Calculated properties

ωB97M-V/SMD//B3LYP-D4 with no outer waters gives the [In(C6H5N3)2(H2O)4]3+ cation in aqueous media (octahedral, singlet, ligand bound by 2 ring N, protonated at ring N ×2; ligand, in any protonation state: benzotriazole) a Wiberg bond index between In and the ring N of the ligand of 0.39 and a WBI for the In–O_water bond of 0.31.